{"formula": "a-In–Ga–Zn–O with cation ratio In:Ga:Zn = 2:1:1", "case": "In atom (bonded to 5 O; 2.15 Å from the defect) at an O vacancy with one H 3.7 Å away (charge -1; as H on metal; the missing O was bonded to 1 In, 1 Ga and 1 Zn; the metals nearest to the vacant site are In at 2.2 Å, In at 2.6 Å, Ga at 3.3 Å, Zn at 3.6 Å and Ga at 3.8 Å)", "xc": "HSE06 on r²SCAN geometries", "remark": "such values missed their lab check, which had only other elements; a learned potential made the glass; it may ionize in a larger cell; metals trap two of the electrons, and in HSE06 such forms are almost never as stable as charge +1; includes a lasting rearrangement of the glass", "¹¹⁵In NMR quadrupolar coupling parameter C_Q [MHz]": 321}
{"formula": "pristine (010) facet of β-phase Ga₂O₃", "case": "Si atom (in Cl4Si2; bonded to 2 Cl and Si, and to O of the surface; Si-Cl 2.05 to 2.09 Å, Si-Si 2.36 Å, Si-surface O 1.64 Å) of reacted Si2Cl6 (split into Cl4Si2 (on O) and 2 × Cl (on Ga)), surface coverage 0.73 nm⁻²", "xc": "HSE06 ΔSCF on r²SCAN+rVV10 geometries", "remark": "not checked against measurements; the surface is metastable, as it has a lower form; other products may be lower", "Si 2p3/2 BE shift (reference: Si attached to Si and 3 Cl in Si₂Cl₆ vapor) [eV]": -1.46}
{"formula": "Al2 Au1", "sg": "Fm3̄m", "case": "Pt_Al, rich limits from the elemental reference phases or the onset of spontaneous vacancy formation, neglecting secondary compound phases", "xc": "PBEsol on r²SCAN geometries", "remark": "not checked against measurements", "dissolution energy of Pt from bulk Pt (Au-rich) [eV]": -0.13, "dissolution energy of Pt from bulk Pt (Al-rich) [eV]": 0.55}
{"formula": "transition state for the gas-phase protolysis reaction TiCl₄ + CH₃SH → Ti(CH₃S)Cl₃ + HCl", "case": "singlet pathway", "xc": "ωB97X-D3(BJ)", "distance between the H and Cl atoms of the bond being made [Å]": 1.45, "H–Cl Mayer bond order (forming bond)": 0.59}
{"formula": "surface reaction SiF₃N(CH₃)₂(a) → SiF₂N(CH₃)₂(a) + F(a) on the Si termination of HfSi(210) (unit cell axes b < c < a)", "xc": "rev-vdW-DF2", "remark": "not checked against measurements", "energy change of the surface reaction, each species adsorbed on its own [eV]": -0.92}
{"formula": "gaseous In(NH2)(NHtBu)2", "case": "name: amidobis(tert-butylamido)indium", "xc": "ωB97M-V without VV10//ωB97X-D3(BJ)", "remark": "not checked against measurements", "static electronic polarizability (αxx + αyy + αzz)/3 [Å3]": 24.3}
{"formula": "AlN(10-10), with one NH2 on each top Al and one H on each top N", "case": "band of the antisymmetric Hf-N stretch of NH2 bonded to Hf (2 modes per cell) at the reacting site before the step N-H* + N-Hf(NH2)3* → (N)2Hf(NH2)2* + NH3 (earlier: HfCl4 binds at N-H and loses Cl as HCl, then NH3 replaces the grafted group's Cl with NH2, releasing HCl (three times)), 0.9 nm² cell", "xc": "DFT (PBEsol)", "remark": "not checked against measurements; another conformer than in r2SCAN+rVV10; less sure, as it couples to atoms that were held", "infrared intensity per cell for polarization perpendicular to the surface [km/mol]": 5.0}
{"formula": "CH₃NH(ads) → CH₃(ads) + NH(ads) on η2-phase CuAl(001), Al/Cu-terminated, Miller indices referred to axes b < c < a", "xc": "RPBE//rev-vdW-DF2", "activation barrier relative to the adsorbed reactant [eV]": 2.25}